crystal, theory, result
Al(100)/HoAs(100) stack, r²SCAN+rVV10, work per unit area to separate the interface into two free surfaces 1.12 J/m^2; shortest nearest-neighbor distance across the interface 2.55 Å; work function difference (film minus the substrate) 0.216 eV
monoclinic BiVO4(110) covered by CrSBr(001), r²SCAN+rVV10 with HSE06 band edges, valence-band offset (film minus the substrate) -0.161 eV; conduction-band offset (film minus the substrate) -1.57 eV